polar Pca2₁ ZrO$_2$ with cation-site fractions of 6.25% Gd and 6.25% Nb, zero stress, single Zr$_{28}$Gd$_2$Nb$_2$O$_{64}$ SQS, homogeneous polarization switching via the tetragonal phase
functional: r²SCAN+rVV10
remark: this method missed its lab check; real films switch at far lower fields
intrinsic coercive field from the path's steepest slope (forward): 8.2 MV/cm
intrinsic coercive field from the path's steepest slope (backward): 8.5 MV/cm